Simulation summary

## reaction of adsorbed H₂O with adsorbed O to form 2 adsorbed OH on aluminum-terminated NiAl(100)
RPBE//rev-vdW-DF2 results
remark: not checked against measurements
reaction energy E_rxn, non-interacting separate adsorbates: -1.03 eV

## the reaction Ir(Cp)* → Ir(cyclo[CCHCHCHCH])* + H* on Ir(100)
optB88-vdW//rev-vdW-DF2 results
remark: this method puts whole depositions too far uphill; an adsorbate's ring lies on the surface, and has nearly left its metal
reaction energy E_rxn, non-interacting separate adsorbates: 0.31 eV

## C₂H₂* → CHC* + H* step on the (001) face of Al/Cu-terminated η2-CuAl, indexed with b < c < a
r2SCAN+rVV10//rev-vdW-DF2 results
remark: not checked against measurements
reaction energy E_rxn, non-interacting separate adsorbates: 0.93 eV

## stepped Si(001)-(2×1) (rebonded SB steps, otherwise clean), reaction Br* + H* → HBr(g) (recombinative desorption) at the two atoms of the upper terrace's last dimer (Ge-Br and Ge-H), 4.73 nm² cell
r2SCAN+rVV10 results
remark: not checked against measurements; a structure isn't fully relaxed; the steps were kept buckled, though a level form with spins is lower in some methods
reaction energy to the separated products: 2.12 eV

## reaction Al(N(CH3)2)(iPr-amd)* → Al(iPr-amd)* + N(CH3)2* on Al/Cu-terminated θ-CuAl2(101), iPr-amd: N,N'-diisopropylacetamidinate
RPBE//rev-vdW-DF2 results
remark: this method puts whole depositions too far uphill
reaction energy E_rxn, non-interacting separate adsorbates: 0.21 eV

## Mo(110) with its terrace covered by 3.6 Cl per nm², etch step *MoCl + *Cl → MoCl2(g) (the Mo is an adatom, and takes Cl from the terrace), 1.12 nm² cell
RPBE//r2SCAN+rVV10 results
remark: not checked against measurements
energy change of the surface reaction up to the adsorbed products, without desorption: -0.34 eV

## reaction Hf(N(CH3)2)Cp(NH)* → HfCp(NH)* + N(CH3)2* on Hf/N-terminated HfN(100)
optB88-vdW//rev-vdW-DF2 results
remark: this method puts whole depositions too far uphill
reaction energy E_rxn, non-interacting separate adsorbates: 0.74 eV

## reaction Al(N(CH3)2)* → Al* + N(CH3)2* on Al/Rh-terminated RhAl(110) precovered with 5.9 P per nm², 1.01 nm² cell
r2SCAN+rVV10//rev-vdW-DF2 results
remark: this method puts whole depositions too far uphill; the surface itself rearranges
reaction energy E_rxn, non-interacting separate adsorbates: 1.07 eV

## the reaction Al(N(CH3)2)(dmap)* → Al(dmap)* + N(CH3)2* on Al-terminated Ni2Al3(10-11), dmap: 1-dimethylamino-2-propoxide
r2SCAN+rVV10//rev-vdW-DF2 results
remark: this method puts whole depositions too far uphill
reaction energy E_rxn, non-interacting separate adsorbates: 0.11 eV

## reaction iPr-amd* → CH3CH(CH2)NC(CH3)NCH(CH3)CH3* + H* on Ni/Si-terminated NiSi(010) (axes b < a < c), iPr-amd: N,N'-diisopropylacetamidinate
optB88-vdW//rev-vdW-DF2 results
remark: not checked against measurements
reaction energy E_rxn, non-interacting separate adsorbates: -0.45 eV

## reaction COH* → OH* + C* on Al-terminated D023-ZrAl3(110)
optB88-vdW//rev-vdW-DF2 results
remark: not checked against measurements
reaction energy E_rxn, non-interacting separate adsorbates: -2.12 eV

## H-terminated Si(111) (one H per surface Si atom), etch step (*Si)SiBr3 + H(g) → *Si• + SiHBr3(g) (H• breaking the last Si-Si back bond), 1.15 nm² cell
RPBE//r2SCAN+rVV10 results
remark: not checked against measurements
net energy change from isolated reactants to isolated products: -1.64 eV
ΔE_rxn from isolated reactants to adsorbed products (before desorption): -1.48 eV
energy required to desorb the volatile reaction product: -0.16 eV

## bare (0001)-oriented α-Al₂O₃ substrate, reaction SiCl3* → SiCl2* + Cl* (further dissociation; following Si2Cl6 → SiCl3* + SiCl3*; the grafted Si is bonded to one O of the surface; SiCl3 = trichlorosilyl), 1.37 nm² cell
r2SCAN+rVV10 results
remark: not checked against measurements; the initial surface has a lower form
energy change of the reaction: -1.75 eV

## α-cristobalite SiO₂(101) with a single-silanol surface concentration of 4.9 × 10¹⁴ cm⁻², reaction Mg-O-H* + ZnEt2 → Mg-O-ZnEt* + C2H6 (next cycle's ligand exchange; following O-H* + MgCp2 → O-Mg(C5H5)* + CpH and then O-Mg(C5H5)* + H2O → O-Mg(OH)* + CpH; the grafted Mg is bonded to two O and one OH of the surface), 1.63 nm² cell
RPBE//r2SCAN+rVV10 results
remark: not checked against measurements; other bonds change too; the starting surface has a lower form
net energy change from isolated reactants to isolated products: -1.62 eV
E(adsorbed products before desorption) − E(separated reactants): -1.20 eV
energy change on desorption of the product molecule (adsorbed → gas): -0.42 eV

## reaction SiH₄* → SiH₃* + H* on Si-terminated NbSi₂(101̄2) precovered with 7.8 CH₃O per nm², 1.53 nm² cell
optB88-vdW//rev-vdW-DF2 results
remark: not checked against measurements; the surface itself rearranges; an adsorbed state may be short-lived; it may split as it lands; the layer rearranges into a higher form than its reference, and a lower one may exist
reaction energy E_rxn, non-interacting separate adsorbates: 0.35 eV

## reaction Zr(CH3O)(MeCp)2(CH3)* + H* → Zr(MeCp)2(CH3)* + CH3OH* on Si-terminated ZrSi2(021) (axes c < a < b)
rev-vdW-DF2 results
remark: this method puts whole depositions too far uphill
reaction energy E_rxn, non-interacting separate adsorbates: 0.90 eV